| compound | symmetry | case | functional | result |
|---|---|---|---|---|
| 3C-SiC | - | aluminum–carbon complex (Al(Si)–C(Si)), 3C polytype, charge 0, spin 1/2, about Cs symmetry, nucleus: C with 1 C at 1.69 Å and 3 Si at 1.92 to 1.93 Å, 2.6 Å from the atom with the most spin | HSE06 | A_iso(¹³C) 25.1 MHz; axial component b of the carbon-13 hyperfine tensor (A∥ = a + 2b) 6.32 MHz; spin density integrated over the atom's Voronoi cell 0.056 electrons; s contribution to the site's PAW-sphere spin magnetisation 0.005 electrons; site-projected net spin of p character (PAW sphere) 0.034 electrons |
| cubic C | Fd-3m, cubic | zirconium on a lattice site, charge +1, spin 1/2, about Cs symmetry, nucleus: C with 4 C at 1.51 to 1.55 Å, 2.21 Å from the atom with the most spin, mean of 2 alike | DD-PBE0 on HSE06 geometries | A_iso(¹³C) 24.6 MHz; axial component b of the carbon-13 hyperfine tensor (A∥ = a + 2b) 4.53 MHz; spin density integrated over the atom's Voronoi cell 0.034 electrons |